## ZnCd3Ge4N8 in P1, No. 1
HSE results
average volume per atom: 12.7 A^3/atom

## TaMnPt2 in I4/mmm, (100) surface, 3.9 Å film
HSE03 results
work function Φ: 4.69 eV

## V10Mn in C2/m, No. 12
r²SCAN+rVV10 results
average volume per atom: 12.8 A^3/atom

## Cs2Mg2Zn6AsP5 in Fmm2, No. 42
HSE results
calculated E_gap: 1.33 eV

## InGa3Al4Sb7As in P1, No. 1
GGA-PBEsol results
formation enthalpy: -0.12 eV per atom

## Ga2PSb in P1, In substituting for Ga (site 4 of 6), 1 in 12
optB88-vdW results
remark: doubtful: it includes the strain energy of another functional's geometry
substitutional energy: 0.37 eV

## Ta3Ni4 in I4/mmm, No. 139
vdW-DF-C09 results
DOS near EF (about ±0.2 eV): 0.514 states/eV per atom

## CaGeO3 perovskite in Pnma, V substituting for Ge, 1 in 8
DSH results
calculated widest DOS gap near the Fermi level EF: 5.449 eV
calculated energy separation between the highest filled and lowest empty states: 5.449 eV
cell spin magnetic moment: 1 μ_B
maximum local spin moment: 0.865 μ_B

## BaCaPdAg in C2, No. 5
PET-OMat-S (machine-learned potential) results
bulk modulus: 29 GPa

## Al5Si in P-62m, No. 189, (10-10) slab, slab thickness = 4.2 Å
HSE results
remark: doubtful: it includes the strain energy of another functional's geometry
surface energy σ: 1.01 J/m^2

## Pb3Ga3Ge2SbO14 in P321, neutral Sb-on-Ga antisite, 46-atom cell, from the pure elements
LDA results
remark: doubtful: it includes the strain energy of another functional's geometry
formation energy: 2.43 eV

## ScRu2Ge2 in I4/mmm, No. 139, neutral Ru_{Sc} center, 25-atom simulation cell, with respect to the elemental phases
r²SCAN results
formation energy: 4.26 eV

## TaMoN2 in P2, No. 3
r²SCAN+SOC results
average volume per atom: 10.4 A^3/atom

## strontium tungsten oxide in I4_1/amd, No. 141
HSE12s results
calculated E_gap: 6.35 eV

## K2HgCl4 in C2/m, No. 12
HSE results
calculated E_gap: 3.79 eV

## lead metastannate in R-3, No. 148, (11-20) slab, slab thickness = 5.5 Å
r²SCAN results
surface energy σ: 0.76 J/m^2